Computed values

According to DFT-r2SCAN, an In atom (bonded to 6 O; 3.21 Å from the defect) at an O vacancy (charge +2; the missing O was bonded to 2 In and 1 Ga; nearest metals Ga at 1.7 Å, In at 2.1 Å, In at 2.3 Å, In at 3.2 Å and Ga at 3.3 Å) in amorphous indium gallium zinc oxide with an atomic ratio of In:Ga:Zn = 3:1:1 (remark: not checked against measurements; a learned potential made the glass; without the cell's charged background, about 0.2 eV higher per unit of positive charge; with the core hole its sign may differ) has an initial-state In 1s binding-energy shift (relative to its element's mean in the defect-free film) of -0.18 eV and an initial-state In 1s binding-energy shift (relative to the same atom without the defect) of 0.03 eV. According to DFT-r2SCAN, an In atom (bonded to 6 O; 2.32 Å from the defect) at interstitial H (charge +1; as a hydroxyl; nearest metals In at 2.3 Å, In at 2.6 Å, In at 2.7 Å, In at 2.7 Å and Ga at 3.0 Å) in amorphous In-Ga-O with In:Ga = 2:1 (remark: not checked against measurements; a learned potential made the glass; without the cell's charged background, about 0.2 eV higher per unit of positive charge; with the core hole its sign may differ) has an initial-state In 1s binding-energy shift (relative to its element's mean in the defect-free film) of -0.20 eV and an initial-state In 1s binding-energy shift (relative to the same atom without the defect) of 0.32 eV. At the DFT-r2SCAN level, an In atom (bonded to 5 O; to 6 O without the defect; 2.62 Å from the defect) at an O vacancy (charge 0; the missing O was bonded to 1 In and 2 Ga; nearest metals Ga at 1.1 Å, Ga at 1.7 Å, In at 2.6 Å, In at 3.0 Å and Zn at 3.3 Å) in amorphous indium gallium zinc oxide with an atomic ratio of In:Ga:Zn = 2:1:1 (remark: not checked against measurements; a learned potential made the glass; with the core hole its sign may differ) shows an initial-state In 1s binding-energy shift (relative to its element's mean in the defect-free film) of 0.32 eV and an initial-state In 1s binding-energy shift (relative to the same atom without the defect) of 0.24 eV. At the DFT-r2SCAN level, an In atom (bonded to 5 O and 1 H; to 6 O without the defect; 1.88 Å from the defect) at an O vacancy holding two H (charge 0; as two H on metals; the missing O was bonded to 2 In and 2 Zn; nearest metals Zn at 2.1 Å, In at 2.3 Å, In at 2.5 Å, In at 3.0 Å and Zn at 3.3 Å) in amorphous In-Zn oxide (In:Zn = 2:1) (remark: not checked against measurements; a learned potential made the glass; includes a lasting rearrangement of the glass; with the core hole its sign may differ) shows an initial-state In 1s binding-energy shift (relative to its element's mean in the defect-free film) of 0.06 eV and an initial-state In 1s binding-energy shift (relative to the same atom without the defect) of -0.05 eV. At the DFT-r2SCAN level, an In atom (bonded to 5 O; to 6 O without the defect; 3.72 Å from the defect) at interstitial H (charge -1; as a hydroxyl; nearest metals Zn at 2.3 Å, In at 2.6 Å, Ga at 2.8 Å, In at 2.9 Å and Zn at 3.0 Å) in amorphous indium gallium zinc oxide with an atomic ratio of In:Ga:Zn = 5:1:3 (remark: not checked against measurements; a learned potential made the glass; it may ionize in a larger cell; metals trap two of the electrons, and in HSE06 such forms are almost never as stable as charge +1; without the cell's charged background, about 0.2 eV higher per unit of positive charge; with the core hole its sign may differ) shows an initial-state In 1s binding-energy shift (relative to its element's mean in the defect-free film) of 0.06 eV and an initial-state In 1s binding-energy shift (relative to the same atom without the defect) of 0.10 eV. According to DFT-r2SCAN, an In atom (bonded to 5 O and 1 H; to 6 O without the defect; 2.19 Å from the defect) at an O vacancy holding one H (charge -1; as H on metal; the missing O was bonded to 2 In, 1 Ga and 1 Zn; nearest metals In at 2.0 Å, In at 2.2 Å, Zn at 2.5 Å, Ga at 3.0 Å and Zn at 3.1 Å) in amorphous indium gallium zinc oxide with an atomic ratio of In:Ga:Zn = 2:1:3 (remark: not checked against measurements; a learned potential made the glass; metals trap two of the electrons, and in HSE06 such forms are almost never as stable as charge +1; without the cell's charged background, about 0.2 eV higher per unit of positive charge; with the core hole its sign may differ) has an initial-state In 1s binding-energy shift (relative to its element's mean in the defect-free film) of 0.01 eV and an initial-state In 1s binding-energy shift (relative to the same atom without the defect) of 0.24 eV. According to DFT-r2SCAN, an In atom (neighbours O at 2.05, 2.07, 2.13, 2.16 and 2.17 Å; nearest metal Ga at 3.07 Å) in amorphous indium gallium zinc oxide with an atomic ratio of In:Ga:Zn = 1:3:6 (quenched sample no. 8, free of defects) (remark: not checked against measurements; a learned potential made the glass) has an initial-state In 1s binding-energy shift (relative to its element's mean in the defect-free film) of -0.31 eV. According to DFT-r2SCAN, an In atom (bonded to 6 O; 2.74 Å from the defect) at interstitial H (charge +1; as a hydroxyl; nearest metals Ga at 2.4 Å, Ga at 2.5 Å, In at 2.6 Å, In at 2.6 Å and In at 2.7 Å) in amorphous In-Ga-O with In:Ga = 1:1 (remark: not checked against measurements; a learned potential made the glass; without the cell's charged background, about 0.2 eV higher per unit of positive charge; with the core hole its sign may differ) has an initial-state In 1s binding-energy shift (relative to its element's mean in the defect-free film) of 0.47 eV and an initial-state In 1s binding-energy shift (relative to the same atom without the defect) of 0.16 eV. At the DFT-r2SCAN level, an In atom (with a share of the trapped electrons; neighbours O at 2.08, 2.11, 2.45 and 2.55 Å; nearest metal Zn at 2.55 Å; 1.84 Å from the defect) at an O vacancy (charge 0; the missing O was bonded to 1 In and 2 Zn; nearest metals Zn at 1.7 Å, In at 1.8 Å, Zn at 2.3 Å, Zn at 3.4 Å and Zn at 3.5 Å) in amorphous In-Zn-O with In:Zn = 1:1 (remark: not checked against measurements; a learned potential made the glass; the structure isn't a minimum in HSE06; with the core hole its sign may differ) shows an initial-state In 1s binding-energy shift (relative to its element's mean in the defect-free film) of -0.13 eV and an initial-state In 1s binding-energy shift (relative to the same atom without the defect) of -0.02 eV. According to DFT-r2SCAN, an In atom (bonded to 5 O; 3.71 Å from the defect) at an O vacancy (charge +2; the missing O was bonded to 1 In, 1 Ga and 1 Zn; nearest metals Ga at 2.2 Å, In at 2.5 Å, Zn at 2.6 Å, In at 3.1 Å and Ga at 3.5 Å) in amorphous indium gallium zinc oxide with an atomic ratio of In:Ga:Zn = 3:2:1 (remark: not checked against measurements; a learned potential made the glass; without the cell's charged background, about 0.2 eV higher per unit of positive charge; with the core hole its sign may differ) has an initial-state In 1s binding-energy shift (relative to its element's mean in the defect-free film) of 0.56 eV and an initial-state In 1s binding-energy shift (relative to the same atom without the defect) of 0.40 eV. According to DFT-r2SCAN, an In atom (bonded to 6 O; 2.20 Å from the defect) at an O vacancy (charge +2; the missing O was bonded to 2 In and 2 Zn; nearest metals In at 2.2 Å, Zn at 2.2 Å, In at 2.3 Å, Zn at 2.8 Å and Zn at 3.4 Å) in amorphous In-Zn-O with In:Zn = 1:2 (remark: not checked against measurements; a learned potential made the glass; without the cell's charged background, about 0.2 eV higher per unit of positive charge; with the core hole its sign may differ) has an initial-state In 1s binding-energy shift (relative to its element's mean in the defect-free film) of 0.16 eV and an initial-state In 1s binding-energy shift (relative to the same atom without the defect) of -0.05 eV. According to DFT-r2SCAN, an In atom (bonded to 5 O; 3.15 Å from the defect) at an O vacancy (charge +2; the missing O was bonded to 4 In; nearest metals In at 2.0 Å, In at 2.3 Å, In at 2.5 Å, In at 2.6 Å and In at 3.1 Å) in amorphous In-Ga-Zn oxide (In:Ga:Zn = 4:1:1) (remark: not checked against measurements; a learned potential made the glass; includes a lasting rearrangement of the glass; without the cell's charged background, about 0.2 eV higher per unit of positive charge; with the core hole its sign may differ) has an initial-state In 1s binding-energy shift (relative to its element's mean in the defect-free film) of 0.20 eV and an initial-state In 1s binding-energy shift (relative to the same atom without the defect) of -0.18 eV. At the DFT-r2SCAN level, an In atom (bonded to 5 O; 3.70 Å from the defect) at an O vacancy (charge +2; the missing O was bonded to 3 In; nearest metals In at 1.9 Å, In at 2.0 Å, In at 2.2 Å, In at 3.7 Å and In at 3.9 Å) in amorphous In-Zn-O with In:Zn = 5:1 (remark: not checked against measurements; a learned potential made the glass; without the cell's charged background, about 0.2 eV higher per unit of positive charge; with the core hole its sign may differ) shows an initial-state In 1s binding-energy shift (relative to its element's mean in the defect-free film) of 0.33 eV and an initial-state In 1s binding-energy shift (relative to the same atom without the defect) of 0.15 eV. At the DFT-r2SCAN level, an In atom (neighbours O at 2.16, 2.25, 2.31, 2.33 and 2.34 Å; H at 1.87 Å; nearest metal Zn at 2.88 Å; 1.87 Å from the defect) at an O vacancy holding one H (charge -1; as H on metal; the missing O was bonded to 1 In, 1 Ga and 1 Zn; nearest metals Ga at 1.8 Å, Zn at 1.9 Å, Zn at 2.5 Å, In at 2.7 Å and Ga at 3.6 Å) in amorphous indium gallium zinc oxide with an atomic ratio of In:Ga:Zn = 2:1:2 (remark: not checked against measurements; a learned potential made the glass; it may ionize in a larger cell; metals trap two of the electrons, and in HSE06 such forms are almost never as stable as charge +1; without the cell's charged background, about 0.2 eV higher per unit of positive charge; with the core hole its sign may differ) shows an initial-state In 1s binding-energy shift (relative to its element's mean in the defect-free film) of 0.20 eV and an initial-state In 1s binding-energy shift (relative to the same atom without the defect) of -0.26 eV. According to DFT-r2SCAN, an In atom (bonded to 5 O and 1 H; to 6 O without the defect; 1.93 Å from the defect) at an O vacancy holding two H (charge 0; as two H on metals; the missing O was bonded to 1 In and 2 Ga; nearest metals Ga at 1.6 Å, Ga at 2.1 Å, In at 2.4 Å, Ga at 3.2 Å and Ga at 3.6 Å) in amorphous In-Ga-O with In:Ga = 1:5 (remark: not checked against measurements; a learned potential made the glass; with the core hole its sign may differ) has an initial-state In 1s binding-energy shift (relative to its element's mean in the defect-free film) of -0.20 eV and an initial-state In 1s binding-energy shift (relative to the same atom without the defect) of -0.06 eV. At the DFT-r2SCAN level, an In atom (bonded to 4 O and 1 H; to 5 O without the defect; 1.91 Å from the defect) at an O vacancy holding one H (charge +1; as H on metal; the missing O was bonded to 1 In and 3 Zn; nearest metals In at 2.0 Å, Zn at 2.1 Å, Zn at 2.3 Å, Zn at 3.1 Å and Zn at 3.2 Å) in amorphous In-Zn-O with In:Zn = 1:5 (remark: not checked against measurements; a learned potential made the glass; without the cell's charged background, about 0.2 eV higher per unit of positive charge; with the core hole its sign may differ) shows an initial-state In 1s binding-energy shift (relative to its element's mean in the defect-free film) of 0.51 eV and an initial-state In 1s binding-energy shift (relative to the same atom without the defect) of 0.31 eV. At the DFT-r2SCAN level, an In atom (bonded to 5 O; 3.17 Å from the defect) at interstitial H (charge +1; as a hydroxyl; nearest metals Ga at 2.5 Å, In at 2.7 Å, In at 2.9 Å, Zn at 3.1 Å and Ga at 3.1 Å) in amorphous indium gallium zinc oxide with an atomic ratio of In:Ga:Zn = 2:3:1 (remark: not checked against measurements; a learned potential made the glass; without the cell's charged background, about 0.2 eV higher per unit of positive charge; with the core hole its sign may differ) shows an initial-state In 1s binding-energy shift (relative to its element's mean in the defect-free film) of -0.12 eV and an initial-state In 1s binding-energy shift (relative to the same atom without the defect) of 0.08 eV. According to DFT-r2SCAN, an In atom (bonded to 6 O; 3.75 Å from the defect) at an O vacancy holding one H (charge +1; as H on metal; the missing O was bonded to 4 In; nearest metals In at 2.0 Å, In at 2.2 Å, In at 2.4 Å, In at 2.6 Å and In at 3.3 Å) in amorphous In-Ga-O with In:Ga = 3:1 (remark: not checked against measurements; a learned potential made the glass; without the cell's charged background, about 0.2 eV higher per unit of positive charge; with the core hole its sign may differ) has an initial-state In 1s binding-energy shift (relative to its element's mean in the defect-free film) of 0.01 eV and an initial-state In 1s binding-energy shift (relative to the same atom without the defect) of 0.08 eV. At the DFT-r2SCAN level, an In atom (bonded to 5 O; 2.86 Å from the defect) at an O vacancy holding one H (charge -1; as H on metal; the missing O was bonded to 2 In and 2 Zn; nearest metals In at 1.7 Å, Zn at 1.9 Å, In at 2.1 Å, Zn at 2.4 Å and Ga at 3.4 Å) in amorphous InGaZnO4 generated with a cooling rate of 3 K/ps (remark: not checked against measurements; a learned potential made the glass; it may ionize in a larger cell; metals trap two of the electrons, and in HSE06 such forms are almost never as stable as charge +1; without the cell's charged background, about 0.2 eV higher per unit of positive charge; with the core hole its sign may differ) shows an initial-state In 1s binding-energy shift (relative to its element's mean in the defect-free film) of -0.32 eV and an initial-state In 1s binding-energy shift (relative to the same atom without the defect) of -0.10 eV. According to DFT-r2SCAN, an In atom (neighbours O at 2.06, 2.08, 2.09, 2.20 and 2.29 Å; nearest metal In at 3.00 Å; 2.47 Å from the defect) at an O vacancy (charge +2; the missing O was bonded to 4 In; nearest metals In at 2.5 Å, In at 2.5 Å, In at 2.5 Å, In at 2.7 Å and In at 3.5 Å) in amorphous In2O3 (a-In2O3) (remark: not checked against measurements; a learned potential made the glass; without the cell's charged background, about 0.2 eV higher per unit of positive charge; with the core hole its sign may differ) has an initial-state In 1s binding-energy shift (relative to its element's mean in the defect-free film) of 0.10 eV and an initial-state In 1s binding-energy shift (relative to the same atom without the defect) of 0.47 eV. According to DFT-r2SCAN, an In atom (bonded to 6 O; 3.83 Å from the defect) at an O vacancy holding one H (charge +1; as H on metal; the missing O was bonded to 1 In, 1 Ga and 1 Zn; nearest metals Ga at 1.8 Å, Zn at 2.0 Å, In at 2.2 Å, In at 3.3 Å and In at 3.7 Å) in amorphous indium gallium zinc oxide with an atomic ratio of In:Ga:Zn = 10:1:1 (remark: not checked against measurements; a learned potential made the glass; the structure isn't a minimum in HSE06; without the cell's charged background, about 0.2 eV higher per unit of positive charge; with the core hole its sign may differ) has an initial-state In 1s binding-energy shift (relative to its element's mean in the defect-free film) of -0.10 eV and an initial-state In 1s binding-energy shift (relative to the same atom without the defect) of 0.06 eV. According to DFT-r2SCAN, an In atom (with a share of the trapped electrons; neighbours O at 2.05, 2.18 and 2.18 Å; nearest metal In at 2.89 Å; 1.56 Å from the defect) at an O vacancy (charge 0; the missing O was bonded to 2 In and 2 Zn; nearest metals In at 1.6 Å, In at 1.9 Å, Zn at 2.3 Å, Zn at 2.7 Å and Zn at 2.9 Å) in amorphous indium gallium zinc oxide with an atomic ratio of In:Ga:Zn = 5:1:6 (remark: not checked against measurements; a learned potential made the glass; with the core hole its sign may differ) has an initial-state In 1s binding-energy shift (relative to its element's mean in the defect-free film) of 0.05 eV and an initial-state In 1s binding-energy shift (relative to the same atom without the defect) of 0.35 eV. According to DFT-r2SCAN, an In atom (bonded to 6 O; to 5 O without the defect; 2.77 Å from the defect) at an O vacancy (charge +2; the missing O was bonded to 2 Ga; nearest metals Ga at 1.9 Å, Ga at 2.7 Å, Ga at 2.8 Å, In at 2.8 Å and Ga at 3.1 Å) in amorphous In-Ga-O with In:Ga = 1:2 (remark: not checked against measurements; a learned potential made the glass; without the cell's charged background, about 0.2 eV higher per unit of positive charge; with the core hole its sign may differ) has an initial-state In 1s binding-energy shift (relative to its element's mean in the defect-free film) of -0.20 eV and an initial-state In 1s binding-energy shift (relative to the same atom without the defect) of -0.14 eV.